First-principles data

formula	space group	case	expt.	theory	remark	result
Si-I	-	defect pair of substitutional gold and substitutional tellurium (Au_Si–Te_Si), total magnetic moment 1 μB for q = 0 and 0 μB for q = -1	-	r2SCAN meta-GGA	this method missed its lab check	charge-state transition level (0/1-) referenced to the VBM 0.71 eV; charge-state transition level (0/1-) under the CBM 0.06 eV
zincblende SiGe	-	silicon self-interstitial (Si_i), ordered alloy, lowest-energy configuration for each charge state	-	HSE06 hybrid DFT	not checked against measurements	charge-state transition level (2+/0) referenced to the VBM 0.38 eV; ∂(ε(+2/0) − E_VBM)/∂P -4 meV/GPa; pressure derivative of the (+2/0) level depth below the conduction-band minimum -13 meV/GPa
2H-WSe2	-	nitrogen at an interstitial site (N_i)	-	G0W0@r2SCAN + r2SCAN+rVV10 relaxation energies	a lower state may be missing; not converged with the cell's size; not checked against measurements	charge-state transition level (0/1-) referenced to the VBM 0.76 eV
Na adatom on free-standing monolayer InSe	-	-	-	r2SCAN+rVV10 with spin–orbit coupling	a shallow level, mostly set by the cell's size; depends on the cell's size; such values missed their lab check	charge-state transition level (1+/0) referenced to the VBM 1.70 eV; charge-state transition level (1+/0) under the CBM 0.35 eV; vacuum-referenced (+1/0) charge transition level -4.54 eV
Dy2O3	Ia-3	boron on the oxygen site (B_O)	-	HSE06 hybrid DFT	the host's gap may be too narrow; 4f levels left out	charge-state transition level (0/1-) referenced to the VBM 4.33 eV; charge-state transition level (0/1-) under the CBM 1.14 eV
wurtzite ZnO	P63mc	interstitial Cu	-	HSE06 + a hydrogenic model with r2SCAN's band mass	a lower state may be missing; less sure for a partly filled d or f shell; the host's gap may be too narrow; this method missed its lab check	charge-state transition level (1+/0) referenced to the VBM 2.51 eV; charge-state transition level (1+/0) under the CBM 0.03 eV
beta-Si3N4	P6_3/m	nitrogen-on-silicon antisite defect (N_Si), lowest-energy configuration for each charge state	-	DD-r2SCAN	not checked against measurements	charge-state transition level (1+/0) referenced to the VBM 1.65 eV; ∂(ε(+1/0) − E_VBM)/∂P 34 meV/GPa; pressure derivative of the (+1/0) level depth below the conduction-band minimum -19 meV/GPa
ferroelectric LiTaO3	R3c	interstitial C	-	r2SCAN with HSE06 band edges	a lower state may be missing; the host's gap is unsure	charge-state transition level (4+/2+) referenced to the VBM 3.55 eV; charge-state transition level (4+/2+) under the CBM 1.88 eV; charge-state transition level (2+/0) referenced to the VBM 3.83 eV; charge-state transition level (2+/0) under the CBM 1.61 eV; charge-state transition level (0/1-) referenced to the VBM 4.11 eV; charge-state transition level (0/1-) under the CBM 1.33 eV
InGaZnO4	No. 10	Tc-for-Ga substitution, ordered-cation model, N↑ − N↓ equivalent to 2 μB at q = +2 and 3 μB at q = +1	-	HSE06 hybrid DFT	-	charge-state transition level (2+/1+) referenced to the VBM 2.08 eV; charge-state transition level (2+/1+) under the CBM 0.94 eV
cubic SrTiO3	Pm-3m	Zr on Sr's site	-	DD-RSH-CAM	less sure for a partly filled d or f shell	charge-state transition level (2+/1+) referenced to the VBM 3.87 eV; charge-state transition level (2+/1+) under the CBM 0.40 eV
Os_Pt defect in a free-standing 1T-PtSe2 monolayer	-	-	-	r2SCAN+rVV10	such values missed their lab check	charge-state transition level (1+/0) referenced to the VBM 0.08 eV; charge-state transition level (1+/0) under the CBM 1.49 eV; vacuum-referenced (+1/0) charge transition level -5.87 eV; charge-state transition level (0/1-) referenced to the VBM 1.10 eV; charge-state transition level (0/1-) under the CBM 0.47 eV; vacuum-referenced (0/-1) charge transition level -4.85 eV
zincblende GaAs	F-43m	defect pair of nitrogen on the arsenic site and a missing arsenic atom (N_As–v_As), lowest-energy configuration for each charge state	-	r2SCAN meta-GGA	-	charge-state transition level (1+/1-) referenced to the VBM 0.52 eV; ∂(ε(+1/-1) − E_VBM)/∂P -52 meV/GPa; pressure derivative of the (+1/-1) level depth below the conduction-band minimum 163 meV/GPa
B4C	Cm	interstitial Cl	-	DD-RSH-CAM	a lower state may be missing; this method missed its lab check	charge-state transition level (2-/3-) referenced to the VBM 3.03 eV; charge-state transition level (2-/3-) under the CBM 0.98 eV
4H-SiC	P6_3mc	beryllium on the silicon site (Be_Si), at the h site of Si, total magnetic moment 2 μ_B for q = 0 and 1 μ_B for q = -1	SiC (6H, P63mc): defect level above the valence band 0.4 eV (for Be, acceptor); SiC (phase not stated): defect level above the valence band 0.42 eV (8e+16 carriers per cm³, for Be, 100 to 400 K, acceptor, electrical measurements)	HSE06 hybrid DFT	the spin is unsure	charge-state transition level (0/1-) referenced to the VBM 0.35 eV; charge-state transition level (0/1-) under the CBM 2.79 eV
h-BN	P6_3/mmc	fluorine on the nitrogen site (F_N)	-	r2SCAN+rVV10 with HSE06 band edges	the host's gap may be too narrow	charge-state transition level (0/1-) referenced to the VBM 4.91 eV; charge-state transition level (0/1-) under the CBM 0.60 eV
rhombohedral YOF	R-3m	silicon on the fluorine site (Si_F)	-	G0W0@r2SCAN + r2SCAN relaxation energies	an unsure finite-size correction; the host's gap may be too narrow; not converged with the cell's size; not checked against measurements	charge-state transition level (5+/3+) referenced to the VBM 3.73 eV
tetragonal perovskite PbTiO3	-	aluminum on the lead site (Al_Pb)	-	r2SCAN with HSE06 band edges + a polaron self-interaction correction	the host's gap is unsure; this method missed its lab check	charge-state transition level (1+/0) referenced to the VBM 2.88 eV; charge-state transition level (1+/0) under the CBM 0.18 eV
zincblende GaP	-	oxygen on the phosphorus site (O_P), total magnetic moment 0 μB for q = +1 and 1 μB for q = 0	GaP (F-43m): defect level above the valence band 1.4515 eV (for O, donor, photoneutralization threshold), defect level below the conduction band 0.897 eV (for O, deep donor)	DD-r2SCAN	this level is far from its measurements	charge-state transition level (1+/0) referenced to the VBM 1.35 eV; charge-state transition level (1+/0) under the CBM 1.00 eV
fluorite CaF2	-	phosphorus on the calcium site (P_Ca)	-	HSE06 hybrid DFT	the host's gap may be too narrow	charge-state transition level (1-/2-) referenced to the VBM 6.83 eV; charge-state transition level (1-/2-) under the CBM 2.61 eV; charge-state transition level (2-/4-) referenced to the VBM 7.91 eV; charge-state transition level (2-/4-) under the CBM 1.54 eV
InAl7N8	Cm	Cr on In's site, an ordered alloy	-	G0W0@r2SCAN + r2SCAN relaxation energies	less sure for a partly filled d or f shell; a charge may not be stable; an unsure finite-size correction; the host's gap may be too narrow; not converged with the cell's size; not checked against measurements	charge-state transition level (3+/2+) referenced to the VBM 0.26 eV
In4AsP3	P-43m	fluorine at an interstitial site (F_i), ordered alloy	-	HSE06 hybrid DFT	a lower state may be missing; this method missed its lab check	charge-state transition level (1+/1-) referenced to the VBM 0.19 eV; charge-state transition level (1+/1-) under the CBM 0.95 eV
free-standing 2H-WS2 monolayer with Fe at the W site	-	-	-	HSE06 hybrid DFT	a charge is only barely stable; such values missed their lab check	charge-state transition level (1+/0) referenced to the VBM 0.02 eV; charge-state transition level (1+/0) under the CBM 2.34 eV; vacuum-referenced (+1/0) charge transition level -6.09 eV
monoclinic HfO2	P21/c	Nb on Hf's site, net spin 0 μB at charge +1 and 1 μB at charge 0	-	r2SCAN meta-GGA	this method missed its lab check	charge-state transition level (1+/0) referenced to the VBM 3.14 eV; charge-state transition level (1+/0) under the CBM 1.44 eV
ZrSiO4	I4_1/amd	hydrogen on the oxygen site (H_O)	-	HSE06 hybrid DFT	the carriers may be the host's own; the host's gap may be too narrow; this method missed its lab check	charge-state transition level (1+/1-) referenced to the VBM 5.42 eV; charge-state transition level (1+/1-) under the CBM 1.03 eV
bixbyite In2O3	-	oxygen self-interstitial (O_i), lowest-energy configuration for each charge state	-	r2SCAN meta-GGA	not checked against measurements	charge-state transition level (1+/0) referenced to the VBM 0.33 eV; ∂(ε(+1/0) − E_VBM)/∂P -9 meV/GPa; pressure derivative of the (+1/0) level depth below the conduction-band minimum 42 meV/GPa
interstitial Te inside the layer in free-standing monolayer 2H-WTe2	-	-	-	HSE06 hybrid DFT	such values missed their lab check	charge-state transition level (2+/1+) referenced to the VBM -0.15 eV; charge-state transition level (2+/1+) under the CBM 1.68 eV; vacuum-referenced (+2/+1) charge transition level -5.15 eV
paratellurite (TeO2)	-	phosphorus on the tellurium site (P_Te)	-	HSE06 hybrid DFT	a charge may not be stable; the host's gap may be too narrow; not checked against measurements	charge-state transition level (1+/0) referenced to the VBM 2.28 eV; charge-state transition level (1+/0) under the CBM 1.93 eV; charge-state transition level (0/1-) referenced to the VBM 2.36 eV; charge-state transition level (0/1-) under the CBM 1.85 eV
In3AlAs4	P-43m	silicon on the aluminum site (Si_Al), ordered alloy	-	HSE06 + a hydrogenic model with r2SCAN's band mass	spin-orbit coupling matters here, and is left out; this method missed its lab check	charge-state transition level (1+/0) referenced to the VBM 1.04 eV; charge-state transition level (1+/0) under the CBM 0.00 eV
GaAl7N8	Cm	interstitial Ni, an ordered alloy	-	r2SCAN with HSE06 band edges	a lower state may be missing; less sure for a partly filled d or f shell; a charge may not be stable; the host's gap may be too narrow	charge-state transition level (0/1-) referenced to the VBM 5.07 eV; charge-state transition level (0/1-) under the CBM 0.16 eV; charge-state transition level (1-/2-) referenced to the VBM 5.11 eV; charge-state transition level (1-/2-) under the CBM 0.12 eV
ZrO2	P4_2/nmc	silicon on the zirconium site (Si_Zr)	-	DD-RSH-CAM	a charge may not be stable	charge-state transition level (0/2-) referenced to the VBM 6.39 eV; charge-state transition level (0/2-) under the CBM 0.27 eV
sinoite (Si2ON2)	-	gold at an interstitial site (Au_i)	-	r2SCAN with HSE06 band edges	a lower state may be missing; spin-orbit coupling matters here, and is left out; less sure for a partly filled d or f shell; a charge may not be stable; the carriers may be the host's own; an unsure finite-size correction; the host's gap may be too narrow	charge-state transition level (2+/1+) referenced to the VBM 0.09 eV; charge-state transition level (2+/1+) under the CBM 6.52 eV
vacancy on an inner site of N in free-standing monolayer WSi2N4	-	-	-	dielectric-dependent range-separated hybrid r2SCAN	a charge is only barely stable; such values missed their lab check	charge-state transition level (1-/2-) referenced to the VBM 3.25 eV; charge-state transition level (1-/2-) under the CBM 0.01 eV; vacuum-referenced (-1/-2) charge transition level -2.54 eV